baddeleyite (ZrO2), Zr-site Ru (Ru_Zr), charge +1, spin 3/2, about C1 symmetry, nucleus: Ru with 6 O at 1.87 to 2.06 Å, part of the defect and with the most spin by DD-PBE0 on HSE06 geometries (remark: transition-metal guests' couplings missed their lab check; the orbital term is left out, and may be large) => isotropic ¹⁰¹Ru hyperfine coupling a 67.6 MHz, axial ¹⁰¹Ru hyperfine coupling b (A∥ = a + 2b) -2.10 MHz
sapphire (Al2O3), Al-site Ru (Ru_Al), charge +1, spin 1, about C1 symmetry, nucleus: Ru with 6 O at 1.93 to 1.99 Å, part of the defect and with the most spin by r²SCAN on HSE06 geometries (remark: transition-metal guests' couplings missed their lab check; the orbital term is left out, and may be large) => isotropic ¹⁰¹Ru hyperfine coupling a 77.2 MHz, axial ¹⁰¹Ru hyperfine coupling b (A∥ = a + 2b) -17.9 MHz